1. α-cristobalite SiO2(101) with 4.9 single silanols per nm², band of the Hf-O stretch of OH bonded to Hf (mixed with the bend of OH bonded to Hf; the 3rd highest in wavenumber of 3 such; 2 modes per cell) at the reacting site before the step Hf-O-H* + ZnEt2 → Hf-O-ZnEt* + C2H6 (earlier: HfCl4 binds at O-H and loses Cl as HCl, then H2O replaces the grafted group's Cl with OH, releasing HCl (three times)), 1.6 nm² cell: r²SCAN+rVV10 (remark: not checked against measurements) infrared intensity (per cell, field normal to the surface) 14 km/mol
2. H/Ru(0001) (1 ML, fcc hollow), C atom (in a molecule with no bond to the surface; bonded to 2 H and 2 C; one of 2 alike) of intact adsorbed Ru(EtCp)2, surface coverage 0.99 nm⁻²: r²SCAN+rVV10 shortest bond length C-H 1.09 Å, longest bond length C-H 1.10 Å, shortest bond length C-C 1.49 Å, longest bond length C-C 1.53 Å, height above the adsorbate-free surface's top heavy atom 4.1 Å
3. wurtzite AlN in P63mc, Ce on Al's site, neutral, 1 unpaired electron, averaged over directions: PBEsol (partly with r²SCAN force constants) + T-matrix and Boltzmann transport (remark: the same calculation in r2SCAN missed its lab check; leaves out scattering by the defect's spin or reorientation; sensitive to a small gap between the defect's levels) lattice thermal conductivity at 300 K (1e17 defects/cm³) 309 W/(m K), lattice thermal conductivity at 300 K (1e18 defects/cm³) 289 W/(m K), lattice thermal conductivity at 300 K (1e19 defects/cm³) 224 W/(m K), lattice thermal conductivity at 300 K (1e20 defects/cm³) 102 W/(m K), lattice thermal conductivity at 300 K (1e21 defects/cm³) 27.3 W/(m K)
4. a-InGaZnO (In:Ga:Zn = 2:1:2), O atom (bonded to 3 In and 1 Zn; 3.78 Å from the defect) at an O vacancy with one H 2.2 Å away (charge -1; as H on metal; the missing O was bonded to 1 In and 3 Zn; the metals nearest to the vacant site are Zn at 1.5 Å, In at 1.9 Å, Zn at 2.4 Å, Zn at 2.5 Å and Zn at 3.7 Å): r²SCAN (remark: such values missed their lab check; a learned potential made the glass; metals trap two of the electrons, and in HSE06 such forms are almost never as stable as charge +1) quadrupole coupling C_Q of ¹⁷O -2.99 MHz, field-gradient asymmetry η 0.34